First-principles data

Compound	Symmetry	Case	Method	Remark	Result	experimental value
Ti4Ta4C5N3	R-3m	-	DFT-r2SCAN	-	rigidity modulus 213 GPa; Young's modulus (Y) 520 GPa	-
GeSi8As7	P2/m, #10	temperature: 300	DFT-r2SCAN	-	c-axis lattice thermal conductivity at 300 K from the Boltzmann transport equation with r2SCAN 4.22 W m⁻¹ K⁻¹	-
tin selenide	P21/m, #11	-	DFT-r2SCAN	-	rigidity modulus 14 GPa; Young's modulus (Y) 36 GPa	SnSe (α, Pnma): shear modulus 16 GPa, Young's modulus 39 GPa
PbSbSeSF	C2/m	-	HSE06+D3	-	high-frequency dielectric constant 8.55; min ω_opt(Γ) 31 cm^-1; highest phonon frequency at Γ with the non-analytical term correction 355 cm^-1; in-plane birefringence 0.764	-
AgScTe2	R3m, #160	-	DFT-HSE06	-	mean atomic volume 29.3 A^3/atom	-
Ta3Nb3Ga2	R32	-	DFT-r2SCAN	-	formation energy per atom -0.18 eV/atom	-
Mg4GeTe5	R-3m, #166	-	DFT-HSE06	-	calculated bandgap energy 1.10 eV	-
Sr3NiO4	I4/mmm, #139	-	DFT-HSE06	-	calculated bandgap energy 4.08 eV	-
alpha-zinc phosphate	-	temperature: 300	DFT-HSE06	-	lattice part of the thermal conductivity parallel to c at 300 K (Boltzmann transport theory, HSE06 hybrid DFT) 2.83 W m⁻¹ K⁻¹	-
Cd2GeSiP4	I-4, #82	-	Boltzmann equation in r2SCAN	-	relative coherence contribution to the lattice thermal conductivity at 300 K (BTE, r2SCAN) 0.43 %; r2SCAN anisotropy ratio (max/min) of the lattice thermal conductivity κL at 300 K 1.1; lowest directional κL at 300 K (r2SCAN) 12.36 W m⁻¹ K⁻¹; mean phonon Γ/ω (r2SCAN, 300 K) 0.9 %; r2SCAN BTE lattice thermal conductivity at 300 K, averaged over x, y and z 13.00 W m⁻¹ K⁻¹	-
SbAsO4	P21/m, #11	-	DFT-HSE06	-	calculated bandgap energy 4.71 eV	-
CsLaTe2	R-3m, #166	-	r2SCAN+rVV10	-	net magnetic moment μ 0.00 μB per atom	-
Nb2V4O9	Pbcn, #60	-	r2SCAN+DMFT at 600 K with no U on the anions	-	E(α = 5 μm⁻¹) in DMFT (insulator) 1.8 eV; DMFT-calculated solar absorptivity at a film thickness of 200 nm 47 %; optical absorption coefficient α at λ = 633 nm (DMFT) 6.5 per μm; reflectivity at 633 nm (DMFT) 21 %; paramagnetic-phase gap from DMFT optics 1.5 eV	-
LiBaSn	P63/mmc, #194	-	DFT-r2SCAN	-	net magnetic moment μ 0.26 μB per atom	-
GeSb2Te	P63mc, #186	-	r2SCAN+rVV10	without spin-orbit coupling	calculated bandgap energy 0.00 eV	-
HgZn2Sb3	P21/c, #14	temperature: 600, bands: hse06, carriers: holes, doping: 19	AMSET without the carriers' screening of phonons (r2SCAN's bands fitted to HSE06's, with spin-orbit coupling)	-	fraction of hole scattering due to polar phonons in the pure crystal at 600 K 92 %; hole POP scattering rate at 600 K (undoped crystal) 30.9 per ps; p-type conductivity at p = 10¹⁹ cm⁻³ and 600 K (AMSET) 212 S/cm; S (AMSET, p = 10¹⁹ cm⁻³, T = 600 K) 310 μV/K	-
MgNbB4	Immm, #71	spin-orbit: if heavy	DFT-r2SCAN	-	logarithmic average phonon frequency ω_log 42.7 meV; λep⟨(ħω)²⟩ in r²SCAN, including any correction for spin–orbit coupling 989 meV²	-
RhPdBeAl5	P-6m2, #187	-	DFT-r2SCAN	-	mean atomic volume 14.7 A^3/atom	-
Sc2N	R-3m, #166	-	r2SCAN with the coupling to phonons	-	γ (r2SCAN, with SOC correction if any) 7.33 mJ/(mol K²)	-
Ga3O3N	P63/m, #176	-	DFT-HSE06	-	calculated smallest direct gap 1.47 eV; mass density 4.93 g/cm³; energy relative to competing phases 80 meV/atom	-
Mg2Sn2As3P	C2	-	Boltzmann equation in r2SCAN+rVV10	-	relative coherence contribution to the lattice thermal conductivity at 300 K (BTE, r2SCAN) 0.54 %; lattice thermal conductivity anisotropy κ_max/κ_min at 300 K (dispersion-corrected r2SCAN) 1.2; lattice thermal conductivity along the least conductive direction at 300 K (dispersion-corrected r2SCAN) 11.23 W m⁻¹ K⁻¹; mean fractional phonon linewidth ⟨Γ/ω⟩ at T = 300 K from vdW-corrected r²SCAN 0.9 %; r2SCAN BTE lattice thermal conductivity at 300 K, averaged over x, y and z 11.97 W m⁻¹ K⁻¹	-
V6IrSi	P-4m2	(101) surface	DFT-r2SCAN	-	surface formation energy 2.87 J/m²	-
bismuth tungstate	Aea2, #41	-	r2SCAN with the gap of HSE06, with independent particles	-	Im(ñ) of the film at 633 nm 0.00; film n at 633 nm 2.37	-
Bi8Ni8O23	Pmc21, #26	-	r2SCAN+U	-	net magnetic moment μ 0.00 μB per atom	-
V2Al2C	R-3m, #166	-	DFT-r2SCAN	-	net magnetic moment μ 0.00 μB per atom	-
YGa (010) surface	Cmcm, #63	-	DFT-r2SCAN	-	surface formation energy 0.85 J/m²	-
LiAlTiO4	Imma, #74	start: r²SCAN	GW (G₀W₀@r2SCAN)	-	calculated bandgap energy 5.29 eV	-
TaCuSi	I4/mmm, #139	-	r2SCAN, with independent particles	-	Im(ñ) of the film at 193 nm 2.16; film n at 193 nm 2.02; thickness giving an optical density (OD) of 3 at a wavelength of 193 nm 49 nm	-
Nb2V3Ge	P63/mmc	-	DFT-r2SCAN	-	net magnetic moment μ 0.00 μB per atom	-
Zn2SnP2Te	I-4m2, #119	-	r2SCAN+rVV10	-	mean atomic volume 24.1 A^3/atom	-
TaMoN	P4/nmm, #129	-	DFT-PBEsol	-	rigidity modulus 185 GPa; Young's modulus (Y) 466 GPa	-
GaGe3Si4	Pmm2	-	DFT-r2SCAN	-	calculated bandgap energy 0.00 eV	-